Formula, System, Theory, Remark, Result
Sc-substituted wurtzite AlN (33.3% of all cation sites) with neighboring c-plane cation layers filled one by one, "Al32Sc16N48 cell relaxed to zero stress, P reversal in 48 f.u., lowest-energy path obtained with no constraints imposed", r2SCAN+rVV10, -, transition-state cell volume normalized per cation site 23.64 Å³; c/a ratio in the transition-state geometry 1.602; theoretical electronic band gap (at the transition state) 3.45 eV
wurtzite AlN with Zn on 12.5% of the cation sites and compensating vacancies on 4.17% of the N sites, "stress-free, one quasi-random Al42Zn6N46 cell, lowest unconstrained path found for polarization reversal in 48 formula units", r2SCAN+rVV10, -, transition-state cell volume normalized per cation site 21.70 Å³; c/a ratio in the transition-state geometry 1.618; theoretical electronic band gap (at the transition state) 1.31 eV
wurtzite Al0.75Sc0.25N with Hf on 8.33% of the cation sites and C on 8.33% of the anion sites, "cell and ions relaxed to zero stress, single Al32Sc12Hf4C4N44 SQS cell", r2SCAN+rVV10, -, cell volume divided by the number of cation sites 23.24 Å³; ratio of lattice constants c/a 1.505; mean wurtzite internal parameter u 0.4022
"ZrO2 (tetragonal, P42/nmc) with [Si] = 12.5% of cation sites and the dopants filling consecutive cation planes normal to the FE-phase a axis one by one", fully relaxed Zr28Si4O64 supercell, r2SCAN+rVV10, "the tetragonal cell is distorted, and is tetragonal only on average", cell volume divided by the number of cation sites 33.36 Å³
"tetragonal (P42/nmc) phase of Hf0.5Zr0.5O2 doped with La on 12.5% of cation sites, with 3.12% of the O sites vacant for charge compensation", "epitaxial constraint: polar phase (001), biaxial strain +2%, orientation of lowest energy for this phase, 1 SQS, Hf14Zr14La4O62", r2SCAN+rVV10, "the tetragonal cell is distorted, and is tetragonal only on average", cell volume divided by the number of cation sites 35.80 Å³; mean in-plane stress (tensile positive) 7.9 GPa
"layered hexagonal phase of AlN with an yttrium cation fraction of 16.7%, constrained to stay flat", "pinned to the wurtzite polymorph's (0001) surface mesh, biaxial in-plane strain of +3%, cation disorder from a single Al40Y8N48 SQS", r2SCAN+rVV10, -, cell volume divided by the number of cation sites 21.41 Å³; ratio of lattice constants c/a 1.350; mean in-plane stress (tensile positive) -9.7 GPa
cubic (zinc blende) Al0.67Sc0.33N with 6.25 cation% substitutional Be and compensating N vacancies (2.08% of N sites), "cell and ions relaxed to zero stress, single Al29Sc16Be3N47 SQS cell", r2SCAN+rVV10, -, cell volume divided by the number of cation sites 22.90 Å³
Ba-doped polar orthorhombic ZrO2 (Pca2₁) with Ba on 3.12% of cation sites and charge-compensating vacancies on 1.56% of O sites, "biaxially strained (+2%) (001) film, single Zr31BaO63 SQS, coherent polarization reversal by exchange of the polar and nonpolar spacer layers", r2SCAN+rVV10, -, transition-state cell volume normalized per cation site 35.43 Å³; theoretical electronic band gap (at the transition state) 4.06 eV
GaN in the B4 (wurtzite) structure, "(0001) film, biaxial in-plane strain of +1%", r2SCAN+rVV10, -, cell volume divided by the number of cation sites 22.95 Å³; ratio of lattice constants c/a 1.605; mean wurtzite internal parameter u 0.3792; mean in-plane stress (tensile positive) 4.3 GPa
"tetragonal (P42/nmc) phase of Hf0.5Zr0.5O2 doped with Sr on 3.12% of cation sites, with 1.56% of the O sites vacant for charge compensation", "epitaxial constraint: polar phase (111), biaxial strain +3%, orientation of lowest energy for this phase, 1 SQS, Zr16Hf15SrO63", r2SCAN+rVV10, "the tetragonal cell is distorted, and is tetragonal only on average", cell volume divided by the number of cation sites 34.45 Å³; mean in-plane stress (tensile positive) 3.5 GPa
Mg-doped polar orthorhombic ZrO2 (Pca2₁) with Mg on 3.12% of cation sites and charge-compensating vacancies on 1.56% of O sites, "(111) film, -1% biaxial strain, one Zr31MgO63 SQS", r2SCAN+rVV10, -, "cell volume divided by the number of cation sites 33.55 Å³; d_polar, anion average, referenced to fluorite sites 0.280 Å; mean in-plane stress (tensile positive) -3.4 GPa"
polar orthorhombic HfO2 (space group Pca2_1) with 3.12% of the cations replaced by Al and 3.12% by Nb, "cell and ions relaxed to zero stress, single Hf30AlNbO64 SQS cell", r2SCAN+rVV10, -, "cell volume divided by the number of cation sites 32.90 Å³; d_polar, anion average, referenced to fluorite sites 0.274 Å"